r2SCAN predicts that CuAu-ordered InGaSb2 (space group P-4m2) has a mean atomic volume of 32 Å3/atom.

GFN1-xTB (tight binding) predicts that Ge2Si2C (space group Imm2) (at 8 GPa) has an electronic density of states near the Fermi level (within about 0.2 eV) of 0.111 states/eV per atom.